{"formula": "HfPtS4", "sg": "P2/m", "xc": "PBE+D3(BJ)", "lattice constant a [Å]": 5.622, "lattice constant b [Å]": 3.596, "lattice constant c [Å]": 5.883, "density [g/cm³]": 7.011, "mean distance to the nearest neighbour [Å]": 2.446, "β of the conventional cell [°]": 92.23}
{"formula": "MgVPCl", "sg": "No. 123", "xc": "DFT (PBE)", "volume [Å³ per atom]": 17.7}